Computed values

Q: What does HSE06 hybrid DFT give for a neutral missing gold atom (v_Au) in YAuGa6 in P4/mmm, No. 123 (32-atom cell, μi = μi(pure element)) (remark: doubtful: it includes the strain energy of another functional's geometry)?
A: The formation energy E_f is 0.69 eV.

Task: estimate the PET-OMAD-S (machine-learned potential) result for a neutral C-on-N antisite in Ti4C3N in Pm-3m (32-atom cell, from the pure elements).
Answer: formation energy E_f 2.31 eV

Task: estimate the HSE06 hybrid DFT result for a neutral missing silicon atom (v_Si) (site 3 of 5) in Ge4Si7C in R3, No. 146 (24-atom cell, μi = μi(pure element)) (remark: doubtful: it includes the strain energy of another functional's geometry).
Answer: formation energy E_f 2.62 eV

Q: What does SevenNet-l3i5 (machine-learned potential) give for a neutral missing ruthenium atom (v_Ru) in YRuGa in P-6m2, No. 187 (36-atom cell, μi = μi(pure element))?
A: The formation energy E_f is 0.14 eV.

Task: estimate the HSE06 hybrid DFT result for a neutral Co-on-Mo antisite in TaMoCo5Al in Amm2 (32-atom cell, from the pure elements) (remark: doubtful: it includes the strain energy of another functional's geometry).
Answer: formation energy E_f -9.47 eV

Q: What does r2SCAN meta-GGA give for a neutral missing hafnium atom (v_Hf) in HfZrNi4 in F-43m, No. 216 (24-atom cell, μi = μi(pure element))?
A: The formation energy E_f is 0.69 eV.

Q: What does HSE06 hybrid DFT give for a neutral missing boron atom (v_B) (4-fold site) in CeNiB4 in I4/mmm, No. 139 (24-atom cell, μi = μi(pure element)) (remark: doubtful: it includes the strain energy of another functional's geometry)?
A: The formation energy E_f is 2.95 eV.

Task: estimate the rev-vdW-DF2 result for a neutral lead-on-tin antisite (Pb_Sn) (site 1 of 3) in Pb4Sn3S5Se2 in Cm, No. 8 (42-atom cell, μi = μi(pure element)) (remark: doubtful: it includes the strain energy of another functional's geometry).
Answer: formation energy E_f -0.14 eV

Q: What does HSE06 hybrid DFT give for neutral interstitial oxygen (O_i) in Hf3ZrO in P1, No. 1 (30-atom cell, μi = μi(pure element)) (remark: doubtful: it includes the strain energy of another functional's geometry)?
A: The formation energy E_f is -5.33 eV.

Task: estimate the DFT (PBEsol) result for a neutral missing molybdenum atom (v_Mo) (site 5 of 6) in NbMo11Al4 in Amm2, No. 38 (32-atom cell, μi = μi(pure element)).
Answer: formation energy E_f 3.85 eV

Task: estimate the optPBE-vdW result for a neutral Sr vacancy in Ba8Sr6Ir in R-3 (30-atom cell, from the pure elements) (remark: doubtful: it includes the strain energy of another functional's geometry).
Answer: formation energy E_f 0.97 eV

Q: What does HSE06 hybrid DFT give for a neutral missing gallium atom (v_Ga) (6-fold site) in In3Ga3S8 in Imm2, No. 44 (28-atom cell, μi = μi(pure element)) (remark: doubtful: it includes the strain energy of another functional's geometry)?
A: The formation energy E_f is -0.74 eV.